Computed values

Nb_Si at the Si core of the Lomer edge dislocation in SiC (silicon carbide) in No. 216 (Burgers vector 1/2⟨110⟩, line along ⟨110⟩, glide plane (001), core structure: 5/7 ring, one defect per 12.3 Å of line) was studied in HSE06 on r2SCAN geometries (remark: not checked against measurements; the crystal between the cell's cores is strongly sheared), where its lowest-formation-energy charge state in the dislocation core, EF at midgap equals 1 e, its most stable charge state in the bulk with the Fermi level at mid-gap equals 1 e and its Fermi level above the bulk VBM at which the defect at the core changes between charge states +1 and 0 equals 1.72 eV. Within PBEsol on r2SCAN geometries, an extra Zn atom in amorphous Si2N2O (Fermi level at mid-gap) (remark: not checked against measurements; a learned potential made the glass; no lower charge was tried; the guest binds to a flaw of the glass in some cells) is found to have a most stable charge state of 0.00 e. Within HSE06 on r2SCAN geometries, an extra Ag atom in organosilicate glass (SiCOH) with one methyl group to three Si (Fermi level at mid-gap) (remark: not checked against measurements; the glass is a bond-switching model) is found to have a most stable charge state of 1 e. an extra Ni atom in hydrogenated amorphous silicon carbonitride (SiCN:H) with 21% H (Fermi level at mid-gap) was studied in DD-PBE0 on r2SCAN geometries (remark: not checked against measurements; the glass is a bond-switching model; the guest binds to a flaw of the glass in some cells), where its most stable charge state equals 0.00 e. Within r2SCAN, an added iridium atom in densified amorphous SiO2 (EF = E_CBM − Eg/2) (remark: not checked against measurements; the glass is a bond-switching model) is found to have a most stable charge state of 0.00 e. Within PBEsol on r2SCAN geometries, an additional zirconium atom in the amorphous HfO2 matrix (EF = E_CBM − Eg/2) (remark: not checked against measurements; a learned potential made the glass; this method may prefer other sites) is found to have a most stable charge state of 4 e. Within HSE06 on r2SCAN geometries, Co_i at the core of the undissociated screw dislocation in Si (silicon) in No. 227 (Burgers vector 1/2⟨110⟩, line along ⟨110⟩, core structure: glide set, reconstructed with a double period, one defect per 15.4 Å of line) (remark: not checked against measurements) is found to have a lowest-formation-energy charge state in the dislocation core, EF at midgap of 1 e, a most stable charge state in the bulk with the Fermi level at mid-gap of 1 e, a Fermi level above the bulk VBM at which the defect at the core changes between charge states +1 and 0 of 0.63 eV and a charge transition level ε(+1/0) in the bulk, relative to the VBM of 1.13 eV. Within DD-PBE0 on r2SCAN geometries, an interstitial La atom in borosilicate glass with a B:Si ratio of 4:15 (EF = E_CBM − Eg/2) (remark: not checked against measurements; the glass is a bond-switching model) is found to have a most stable charge state of 1 e. Within r2SCAN+rVV10 on r2SCAN geometries, an extra Mo atom in amorphous WO3 (Fermi level at mid-gap) (remark: not checked against measurements; a learned potential made the glass) is found to have a most stable charge state of 6 e. Within HSE06 on r2SCAN geometries, W dopant on the Ge lattice site at the Shockley partial with 30° between its line and Burgers vector in Ge (germanium) in No. 227 (Burgers vector 1/6⟨112⟩, line along ⟨110⟩, glide plane (111), core structure: glide set, with its core atoms paired along the line, one defect per 16.1 Å of line) (remark: not checked against measurements; an electronic state is unsure) is found to have a lowest-formation-energy charge state in the dislocation core, EF at midgap of 0.00 e, a most stable charge state in the bulk with the Fermi level at mid-gap of 0.00 e, a Fermi level above the bulk VBM at which the defect at the core changes between charge states 0 and -1 of 0.43 eV and a charge transition level ε(0/-1) in the bulk, relative to the VBM of 0.74 eV. an additional tantalum atom in the amorphous SiO2 matrix (EF = E_CBM − Eg/2) was studied in DD-PBE0 on r2SCAN geometries (remark: not checked against measurements; a learned potential made the glass), where its most stable charge state equals 1 e. Within DD-PBE0 on r2SCAN geometries, an extra Mo atom in amorphous MgAl2O4 (Fermi level at mid-gap) (remark: not checked against measurements; a learned potential made the glass; a higher charge may be more stable) is found to have a most stable charge state of 3 e.